formula & system & functional & remark & closest Hf-N separation at the solute atom [Å] & closest Hf-Mo separation at the solute atom [Å] & closest Hf-Ti separation at the solute atom [Å] & net atomic charge of the Hf solute (Bader) [e] & local magnetic moment of the Hf solute from Hirshfeld analysis [μ_B] & V$_{Voronoi}$ of the Hf solute [Å3] \\
\hline
Hf at the coincidence boundary between Mo (001) and TiN (001) & most stable site, one solute atom per 0.79 nm², matched at 8:9 surface cells, rotated by 45°, TiN strained by -0.7% and -0.7% & DFT (r2SCAN) & an idealized interface, with no sites tried inside the TiN & 2.32 & 2.89 & 3.16 & 1.48 & 0.00 & 18.4 \\